Computed values

PdSiTe$_3$ (C2/m, #12) | DFT-HSE06 | theoretical energy band gap 1.2 eV
TlSnSe$_3$ (thallium tin selenide) (P$\bar{1}$, #2) | r2SCAN+rVV10 | theoretical energy band gap 0.8 eV
RuAsSe (P21) | DFT-HSE06 | theoretical energy band gap 1.7 eV
Cr-Co-Pd compound Cr$_3$CoPd$_{12}$ (P4/mmm, #123) | DFT-r2SCAN | theoretical energy band gap 0.0 eV
CsNaPuO$_3$ (cesium sodium plutonium oxide) (P2$_1$/m, #11) | DFT-HSE06 | theoretical energy band gap 2.7 eV
YbYSe$_3$ (ytterbium yttrium selenide) (Cmcm, #63) | DFT-HSE06 | theoretical energy band gap 1.0 eV
Sc-V-Co compound Sc$_2$VCo$_3$ (P6$_3$/mmc, #194) | DFT-r2SCAN | theoretical energy band gap 0.0 eV
YBiSn$_2$O$_7$ (yttrium bismuth tin oxide) (Imma, #74) | DFT-HSE06 | theoretical energy band gap 4.2 eV
KSr2Nb3O9 (P-3m1) | DFT-HSE06 | theoretical energy band gap 0.0 eV
CsNCl (P2$_1$/c, #14) | DFT-HSE06 | theoretical energy band gap 5.4 eV
C$_6$H$_7$ClO$_4$S (P2$_1$2$_1$2$_1$, #19) | r2SCAN+rVV10 | theoretical energy band gap 4.5 eV
double perovskite Sr$_2$EuRuO$_6$ | DFT-HSE06 | theoretical energy band gap 2.4 eV
CsBiUO$_6$ (cesium bismuth uranium oxide) (Imma, #74) | DFT-HSE06 | theoretical energy band gap 2.3 eV
CsBeI$_3$ (cesium beryllium iodide) (C2/m, #12) | DFT-HSE06 | theoretical energy band gap 5.1 eV
Ba-Rh-Pd compound Ba$_8$Rh$_3$Pd (R$\bar{3}$m, #166) | r2SCAN+rVV10 | theoretical energy band gap 0.0 eV
Cs6I3Cl2F (C2/m) | r2SCAN+rVV10 | theoretical energy band gap 4.3 eV
Cu9V4O18Cl2 (P-1) | DFT-HSE06 | theoretical energy band gap 2.7 eV
MoN$_2$F$_4$ (P$\bar{1}$, #2) | GW (G₀W₀@r2SCAN) | theoretical energy band gap 3.1 eV
Rb5GaAs2 (R-3m) | r2SCAN+rVV10 | theoretical energy band gap 0.0 eV
RbTl$_2$ScF$_6$ (rubidium thallium scandium fluoride) (P2$_1$/c, #14) | DFT-HSE06 | theoretical energy band gap 5.7 eV
Na$_5$CoH$_8$ (sodium cobalt hydride) (Cmmm, #65) | DFT-r2SCAN | theoretical energy band gap 2.5 eV
CoInSn3 (C2/m) | DFT-r2SCAN | theoretical energy band gap 0.0 eV
Ba2SnTe2F2 (P-4m2) | DFT-HSE06 | theoretical energy band gap 1.5 eV
CsNaNbF$_6$ (cesium sodium niobium fluoride) (P$\bar{3}$1c, #163) | DFT-HSE06 | theoretical energy band gap 2.4 eV
RaTcO$_3$ (radium technetium oxide) (P6$_3$/mmc, #194) | DFT-HSE06 | theoretical energy band gap 3.0 eV
Mn3FeAs2 (Ibam) | DFT-r2SCAN | theoretical energy band gap 0.0 eV
delta-CsSnI$_3$ | r2SCAN+rVV10 | theoretical energy band gap 2.3 eV
SrLaCoRuO$_6$ (Pc, #7) | DFT-HSE06 | theoretical energy band gap 2.2 eV
K$_2$SrNp$_2$O$_7$ (potassium strontium neptunium oxide) (I4/mmm, #139) | DFT-r2SCAN | theoretical energy band gap 0.1 eV
La$_6$As$_2$Te$_3$Se (C2/m, #12) | DFT-HSE06 | theoretical energy band gap 0.0 eV
Ba$_2$P$_6$O$_{17}$ (P2$_1$/c, #14) | DFT-r2SCAN | theoretical energy band gap 6.0 eV
SnP$_2$O$_7$ (P$\bar{1}$, #2) | DFT-HSE06 | theoretical energy band gap 6.3 eV